First-principles data

Formula  Space group  System  Theory  Substitutional energy [eV]
CoGaSn  F-43m  copper atom occupying a gallium lattice site (CuGa), site fraction 1/8  GGA-PBEsol  0.8